Simulation summary

When the reaction La(HCOO)* + F* + HCOOH(g) → La(HCOO)2* + HF(g) at a top La atom (originally bonded to 9 F) on (0001) LaF₃ (simulation cell with a 1.33 nm² cross-section parallel to the surface) is calculated with RPBE//r2SCAN+rVV10 (remark: not checked against measurements), the reaction energy of the ligand's uptake is 0.16 eV.

When the reaction AlH* + F* + H2(g) → AlH2* + HF(g) at a top Al atom (originally bonded to 5 F) on α-AlF₃(01-12) at its fivefold-coordinated site (simulation cell with a 1.92 nm² cross-section parallel to the surface) is calculated with r2SCAN+rVV10 (remark: not checked against measurements; a state may be metastable), the reaction energy of the ligand's uptake is 2.35 eV.